Formula & Symmetry & Case & Theory & Remark & Result & expt. \\
\hline
K2TiPoO6 & Fm-3m & - & SCAN & doubtful: the gap is so narrow that the bands may be inverted & electron band mass 0.33 m_0 & - \\
B2 NiHf & Pm-3m & - & PBEsol & - & theoretical bandgap 0.00 eV & - \\
cubic perovskite BaSiO3 & Pm-3m & - & SevenNet-l3i5+D3(BJ) (machine-learned potential) & - & formation energy per atom -2.58 eV/atom & BaSiO3 (P212121): formation enthalpy -1623.6 kJ/mol (298 K) \\
ordered Ta₀.₂Nb₀.₈N & No. 166 & at 3 GPa & LDA & - & mean density of states in a window of roughly ±0.2 eV centred on EF 0.470 states/eV per atom & - \\
Sr4WSnO8 & P4/mmm & +1.5% uniaxial strain along [100] & r2SCAN & - & average volume per atom 14.6 Å3/atom & - \\
GdYP₂ & No. 166 & +1.2% biaxial strain in the (0001) plane & PBEsol & - & mean density of states in a window of roughly ±0.2 eV centred on EF 0.114 states/eV per atom; spin polarization near the Fermi level 18.07 %; largest local magnetic moment (spin contribution) 6.792 μ_B; strain energy per atom 2.982 meV atom⁻¹; average of the two in-plane principal stresses (tension taken as positive) 1.850 GPa & - \\
ordered W₀.₇₅Mo₀.₂₅O₃ & No. 107 & - & MS2 & doubtful & direction-averaged hole mass mh (harmonic mean) 1.608 m_0 & - \\
CrTiBr5 & Immm & - & PBEsol & - & average volume per atom 28.8 Å3/atom & - \\
VPO₅ & No. 129 & started as P4/nmm & r2SCAN & - & unit-cell edge length a 6.187 Å; ρ 3.322 g/cm^3; mean NN distance 1.548 Å; minimum V–neighbor distance d_min 1.584 Å & - \\
TaTe2 & R-3m & - & rVV10 & - & ρ 8.525 g/cm^3; mean NN distance 2.833 Å; unit-cell edge length a 3.741 Å; lattice constant c 42.07 Å; mean distance between the tellurium site and the 3 closest atoms 2.834 Å & TaTe2 (monoclinic, C2/m): density 9.16 g/cm³ \\
ordered Mg₀.₅Zn₀.₅S & No. 115 & +1.5% biaxial strain in the (001) plane, other dimensions held & PBEsol & - & strain energy per atom 3.751 meV atom⁻¹; average of the two in-plane principal stresses (tension taken as positive) 2.019 GPa & - \\
VMoP2 & P-3m1 & - & v2-sregTM & - & theoretical bandgap 0.00 eV & - \\